DFT results

8-layer stack of BN in Ab Bc Ca Ab Bc Ca Ab Bc stacking, site order: bottom to top, uppercase = anion / rev-vdW-DF2 with spin-orbit coupling (remark: not checked against measurements) / avg. ESP at layer 2 atoms minus avg. ESP at layer 1 atoms (bottom-up numbering) 163.1 mV / avg. ESP at layer 3 atoms minus avg. ESP at layer 2 atoms (bottom-up numbering) 143.4 mV / avg. ESP at layer 4 atoms minus avg. ESP at layer 3 atoms (bottom-up numbering) 142.4 mV / avg. ESP at layer 5 atoms minus avg. ESP at layer 4 atoms (bottom-up numbering) 142.2 mV / avg. ESP at layer 6 atoms minus avg. ESP at layer 5 atoms (bottom-up numbering) 141.9 mV / avg. ESP at layer 7 atoms minus avg. ESP at layer 6 atoms (bottom-up numbering) 140.0 mV
Mo (110), bare, phenol adsorbed, 1.12 nm² supercell / r2SCAN+rVV10 / adsorption energy of the intact molecule, negative when bound -3.00 eV